Calculated properties

| formula | space group | functional | result |
|---|---|---|---|
| Ba3SrSb2O9 | P-3m1 | DFT-r2SCAN | average electron effective mass 0.33 m0 |
| Ca2RhAu3Ge4 | P-4m2 | DFT-r2SCAN | 4p orbital population per Ge atom (occupied states) 3.1; centroid of the occupied Ge 4p PDOS (E_F = 0) -3.60 eV |
| Fe₂Pd₃Ag | P4/mmm, tetragonal | DFT-r2SCAN | 3d orbital population per Fe atom (occupied states) 6.5; centroid of the occupied Fe 3d PDOS (E_F = 0) -3.40 eV; 4d orbital population per Pd atom (occupied states) 9.4; centroid of the occupied Pd 4d PDOS (E_F = 0) -3.12 eV; 4d orbital population per Ag atom (occupied states) 9.8; centroid of the occupied Ag 4d PDOS (E_F = 0) -4.52 eV |
| KBiCdBr₆ | P-31c, trigonal | r2SCAN shifted to the HSE06 gap+SOC | direct absorption edge (α = 1 μm⁻¹) 3.40 eV; calculated energy difference ΔE (absorption onset minus band gap) 0.05 eV; direct absorption edge (α = 10 μm⁻¹) 3.40 eV; coefficient of direct absorption for 589 nm light 0.00 per μm; maximum theoretical PV efficiency for a 0.5-micrometer-thick absorber (direct absorption only) 1.7 % |